crystal, space group, theory, remark, "E_mix (ref. PdRuSi and PdPtSi, both P-62m) [meV per atom]"
orthorhombic Pd3Ru2PtSi3, Amm2, DFT-PBE, doubtful: it includes the strain energy of another functional's geometry, -14.54
orthorhombic Pd3RuPt2Si3, Amm2, DFT-PBEsol, doubtful: the cell and its end members may not have kept one structure, -6.243